Computed values

Rh₆TaHf (No. 123) by DFT (PBEsol) => D(E) averaged from about 0.2 eV below to about 0.2 eV above E_F 0.648 states/eV per atom, G_H 150.3 GPa, polycrystalline Young's modulus (Hill) 380.0 GPa, stiffness matrix element C11 494.1 GPa, stiffness matrix element C12 113.6 GPa, stiffness matrix element C13 197.7 GPa
Al₂ZnAgCa (No. 44) by WC => D(E) averaged from about 0.2 eV below to about 0.2 eV above E_F 0.457 states/eV per atom
iron disilicide (No. 225), +3.6% biaxial strain in (001), no Poisson relaxation by MS-PBEl => D(E) averaged from about 0.2 eV below to about 0.2 eV above E_F 0.938 states/eV per atom, Fermi velocity averaged over the Fermi surface 3.889 10⁵ m/s, strain energy per atom 36.39 meV per atom, direction-averaged in-plane stress σ_ip (positive for tension) 11.66 GPa
Ti2RuMoN2 (Imm2) by TM => D(E) averaged from about 0.2 eV below to about 0.2 eV above E_F 0.379 states/eV per atom
FeMn₂CrHf₂ (No. 12) by DFT (PBEsol) => D(E) averaged from about 0.2 eV below to about 0.2 eV above E_F 0.907 states/eV per atom, spin polarisation near the Fermi level 14.09 %, G_H 75.42 GPa, polycrystalline Young's modulus (Hill) 200.3 GPa, maximum local spin moment 1.220 μ_B, Poisson's ratio (Hill) 0.328
Au₃Cr (No. 221), in the CrIr₃ lattice by hybrid DFT (HSE06) => D(E) averaged from about 0.2 eV below to about 0.2 eV above E_F 0.224 states/eV per atom, spin polarisation near the Fermi level -27.68 %, maximum local spin moment 3.922 μ_B
Zr₂Hf₂O (No. 164) by TPSS => D(E) averaged from about 0.2 eV below to about 0.2 eV above E_F 0.817 states/eV per atom
NbZn2Ga (P4/mmm), -1.5% uniaxial strain along [100] by LAK => D(E) averaged from about 0.2 eV below to about 0.2 eV above E_F 0.190 states/eV per atom, Fermi velocity averaged over the Fermi surface 8.175 10⁵ m/s
TaVRu2 (P4/mmm), on the lattice of ZrVRu2 by DFT (PBEsol) => D(E) averaged from about 0.2 eV below to about 0.2 eV above E_F 1.431 states/eV per atom, Fermi velocity averaged over the Fermi surface 2.566 10⁵ m/s, spin polarisation near the Fermi level 64.32 %, maximum local spin moment 1.119 μ_B
V5Cu (Cmmm) by vdW-DF-cx => D(E) averaged from about 0.2 eV below to about 0.2 eV above E_F 1.230 states/eV per atom
AlGa₂Mo (No. 139) by r²SCAN+SOC => D(E) averaged from about 0.2 eV below to about 0.2 eV above E_F 0.734 states/eV per atom, Fermi velocity averaged over the Fermi surface 3.479 10⁵ m/s
PtRh₃Mo₄ (No. 42) by DFT (r2SCAN) => D(E) averaged from about 0.2 eV below to about 0.2 eV above E_F 0.618 states/eV per atom
B1 cadmium(II) oxide, +2.4% biaxial strain in (001), no Poisson relaxation by WC => D(E) averaged from about 0.2 eV below to about 0.2 eV above E_F 0.230 states/eV per atom, Fermi velocity averaged over the Fermi surface 2.231 10⁵ m/s
B4N2PAs (R3m) by DFT (LDA) => D(E) averaged from about 0.2 eV below to about 0.2 eV above E_F 0.027 states/eV per atom
Cu₂YMg₂ (No. 139) by hybrid DFT (HSE06) => D(E) averaged from about 0.2 eV below to about 0.2 eV above E_F 0.473 states/eV per atom
Co3Al2 (R-3m) by r²SCAN+rVV10 => D(E) averaged from about 0.2 eV below to about 0.2 eV above E_F 0.587 states/eV per atom, spin polarisation near the Fermi level -36.00 %, maximum local spin moment 1.295 μ_B